compound  space group  case  method  remark  result
LiAgCu4Ga2S8  Amm2, #38  -  PBEsol  -  average bond length from Li to its 4 closest atoms 2.364 Å
VFe4Ga3  I4/mmm, #139  Cd on the Ga site (site 2 of 2), on 1 of 15 sublattice sites  r²SCAN  doubtful  electronic density of states near the Fermi level (within about 0.4 eV) 0.795 states/eV per atom; spin polarization around the Fermi energy -47.35 %; net spin magnetic moment per cell 33.7 μ_B; maximum atom-resolved spin moment 2.167 μ_B
Y6Au5Sn  Cmmm, #65  neutral Sn antisite on the Au site (site 2 of 3), 36-atom supercell, referenced to the pure elements  rev-vdW-DF2  doubtful: it includes the strain energy of another functional's geometry  E_f 0.73 eV
Co2AuCu3Sn6  P312  (11-20) surface, 7.0 Å film  PBEsol  -  surface energy per unit area 1.06 J/m²